First-principles data

rev-vdW-DF2//r2SCAN+rVV10 run on W (110), bare, inhibitor layer of (diethylamino)trimethylsilane (bound by SiMe3(NEt2) → SiC7H18N* + ½ H2), surface cell area 1.48 nm² (remark: r2SCAN+rVV10 missed its lab check on layers' densities and losses) finished: saturation density of molecules, until sites are exhausted or further molecules bind over 0.9 eV more weakly than the first = 2.0 molecules per nm²
HSE06-D3(BJ)//r2SCAN+rVV10 run on methyl-functionalized amorphous SiO2 (model of SiOCH) with 2.8 Si-CH3/nm² and 1.4 OH/nm², inhibitor layer of (dimethylamino)dimethyl(3,3,3-trifluoropropyl)silane (bound by SiMe2(C2H4CF3)(NMe2) + H* → SiC5H10F3* + C2H7N), surface cell area 1.45 nm² (remark: r2SCAN+rVV10 missed its lab check on layers' densities and losses; another form might fill its gaps; one patch of a glass that a learned potential made; the slab may have a lower form) finished: saturation density of molecules, until sites are exhausted or further molecules bind over 0.5 eV more weakly than the first = 0.7 molecules per nm²
r2SCAN+rVV10 run on amorphous Al2O3 surface bearing 7.2 OH groups per nm², inhibitor layer of aniline (bound by aniline + OH* → C6H6N* + H2O), surface cell area 1.11 nm² (remark: this method missed its lab check on layers' densities and losses; one patch of a glass that a learned potential made; the full layer is unfavourable at 200 °C and 100 Pa; the slab has a lower form) finished: saturation density of molecules, until sites are exhausted or further molecules bind over 0.6 eV more weakly than the first = 4.5 molecules per nm²